compound  symmetry  case  theory  remark  highest phonon wavenumber at q = 0 (without LO–TO splitting) [cm^-1]
SrSeO4  I41/a  -0.75% biaxial strain in the (001) plane  r2SCAN  without LO-TO splitting  879
Ba4H4At3I  I4mm  -  r2SCAN  without LO-TO splitting  819